[r2SCAN+rVV10] α-cristobalite SiO2(101) surface with 4.9 single silanol groups per nm², band of the Si-O stretch of OH bonded to Si (mixed with the motion of the slab's own bonds; bend of OH bonded to Si; 7 modes per cell) at the reacting site after the step Sn-O-H* + HfCl4 → Sn-O-HfCl3* + HCl (earlier: SnCl4 binds at O-H and loses Cl as HCl, then H2O replaces the grafted group's Cl with OH, releasing HCl (three times)), 1.6 nm² cell (remark: not checked against measurements; the product may have lower forms): IR intensity per cell with the field normal to the surface = 220 km/mol
[r2SCAN+rVV10] amorphous InGaZnO4 with 6.9 OH/nm², band of the Ga-O stretch of OH bonded to Ga (one mode per cell) at the reacting site before the step O-H* + O-Si(SiCl3)Cl2* → (O)2Si(SiCl3)Cl* + HCl (earlier: Si2Cl6 binds at O-H and loses Cl as HCl; SiCl3 = trichlorosilyl), 1.2 nm² cell (remark: not checked against measurements; one small patch, and a learned potential made the glass): IR intensity per cell with the field normal to the surface = 22 km/mol
[rev-vdW-DF2] OH-terminated α-Al2O3(0001) with 15.3 bridging OH nm⁻², band of the antisymmetric Mo-Cl stretch of Cl bonded to Mo (2 modes per cell) at the reacting site before the step O-MoCl4* + H2O → O-MoCl3(OH)* + HCl (earlier: MoCl5 binds at O-H and loses Cl as HCl), 1.4 nm² cell (remark: not checked against measurements; less sure, as it couples to atoms that were held): IR intensity per cell with the field normal to the surface = 3.0 km/mol
[r2SCAN+rVV10] bare Mo(110), band of the antisymmetric C-H stretch of CH3 bonded to O (2 modes per cell) at the reacting site before the step OMe* → H2C=O* + H* (earlier: OMe is adsorbed alone), 1.1 nm² cell (remark: not checked against measurements): IR intensity per cell with the field normal to the surface = 0.1 km/mol
[rev-vdW-DF2] hydroxylated (-111)-oriented monoclinic HfO2 surface with 2.3 × 10¹⁴ terminal and 2.3 × 10¹⁴ bridging OH per cm², band of the Hf-O stretch of O bonded to Hf and Ta (mixed with the antisymmetric Hf-O stretch of O bonded to three Hf and Ta; one mode per cell) at the reacting site after the step O-H* + TaCl5 → O-TaCl4* + HCl, 1.3 nm² cell (remark: not checked against measurements; the product may have lower forms): IR intensity per cell with the field normal to the surface = 4.2 km/mol
[r2SCAN+rVV10] clean Si(001)-2×1, band of the scissor of BH2 bonded to Si (one mode per cell) at the reacting site after the step BH3(g) → BH2* + H* (at the two atoms of one dimer (bare Si and bare Si)), 2.4 nm² cell (remark: not checked against measurements; the product may have lower forms): IR intensity per cell with the field normal to the surface = 13 km/mol
[PBEsol] β-Si3N4(0001) with 6.0 NH2/nm² and 6.0 NH/nm², band of the antisymmetric N-H stretch of weakly hydrogen-bonded NH2 bonded to Si (one mode per cell) at the reacting site after the step N-H* + Ru(EtCp)(dmpd) → N-Ru(EtCp)* + Hdmpd (dmpd = 2,4-dimethylpentadienyl), 1.5 nm² cell (remark: not checked against measurements; the product may have lower forms): IR intensity per cell with the field normal to the surface = 24 km/mol
[rev-vdW-DF2] clean, 2×1-reconstructed (001) face of germanium, band of the Ge-H stretch of GeH bonded to three Ge (one mode per cell) at the reacting site after the step SiH2Cl2(g) → SiHCl2* + H* (at the two atoms of one dimer (bare Ge and bare Ge)), 2.6 nm² cell (remark: not checked against measurements; the product may have lower forms): IR intensity per cell with the field normal to the surface = 18 km/mol